[PBEsol] RbReO4 [I4_1/a, No. 88], +3% biaxial strain in the (100) plane: volume = 19 Å³/atom
[PBEsol] Sn5ZnSe3Te3 [P3m1, No. 156], on the lattice of Cd5ZnSe3Te3: density of states within about 0.4 eV of the Fermi level = 0.371 states/eV per atom